First-principles data

DFT (r2SCAN) predicts that hexagonal La2NiP2 (20-23) (P6_3/mmc, #194) (no spin) has a γ_surf of 1.14 J/m^2.
DFT (r2SCAN) predicts that rhombohedral Pt3ZnB (01-12) (R-3m, #166) has a γ_surf of 1.42 J/m^2.
DFT (r2SCAN) predicts that rhombohedral Zn3ScGaO6 (11-20) (R3m, #160) has a γ_surf of 1.24 J/m^2.
DFT (r2SCAN) predicts that trigonal Cs3Nd(PO4)2 (0001) (P-3m1, #164) has a γ_surf of 0.29 J/m^2.
DFT (r2SCAN) gives monoclinic Sr2RhHfO6 (100) (C2/m, #12) a γ_surf of 1.33 J/m^2.
r2SCAN+rVV10 predicts that triclinic VSb3O7 (01-2) (P-1, #2) (remark: perhaps lowered by a distortion) has a γ_surf of 0.47 J/m^2.
DFT (r2SCAN) gives the (501) surface of Ag2ZnIn2S5 (C2221) a γ_surf of 0.47 J/m^2.
r2SCAN+rVV10 gives tetragonal ordered Mg0.25Hg0.5Zn0.25Se (001) (I-4, #82) a γ_surf of 0.53 J/m^2.
r2SCAN+rVV10 predicts that the (001) surface plane of pavonite (AgBi3S5) has a γ_surf of 0.52 J/m^2.
DFT (r2SCAN) predicts that tetragonal Th2Tl3 (121) (P4/m, #83) has a γ_surf of 0.88 J/m^2.
DFT (r2SCAN) gives orthorhombic GaAlO3 (112) (Pna2_1, #33) a γ_surf of 1.58 J/m^2.
r2SCAN+rVV10 predicts that hexagonal Ca3SbN (11-20) (P6_3/mmc, #194) has a γ_surf of 1.07 J/m^2.